Compound	Case	Theory	Remark	Apparent activation energy relative to the gas-phase reactant [eV]
surface reaction O₂(a) → 2 O(a) on rhodium (111) precovered with 1.3 hfac per square nanometre	1.57 nm² cell, hfac: hexafluoroacetylacetonate	RPBE//rev-vdW-DF2	any barrier to entering the layer is left out	-0.76
elementary step N₂H₄* ⟶ NH₂NH* + H* on a Ru(0001) surface precovered with trimethylenemethane, C(CH2)3, at 2.9 nm⁻²	1.02 nm² cell, tmm: trimethylenemethane	rev-vdW-DF2	this method missed its lab check on clean surfaces' barriers; any barrier to entering the layer is left out	0.07
the reaction BHF2* → BHF* + F* on Ir(100)	-	optB88-vdW//rev-vdW-DF2	the same calculation in rev-vdW-DF2 missed its lab check; the path may rise further; only an estimate, as no saddle converged; a reactant or product has no intact minimum; further bonds break past the saddle	-0.23
HCOOH* → COOH* + H* on Mo(321) already carrying 9.0 × 10¹⁴ CO/cm²	1.11 nm² of surface per periodic cell	rev-vdW-DF2	this method missed its lab check on clean surfaces' barriers; the layer has a lower arrangement that the search missed; the layer rearranges into a higher form than its reference, and a lower one may exist; the search may have missed a lower arrangement of the layer; any barrier to entering the layer is left out	-0.71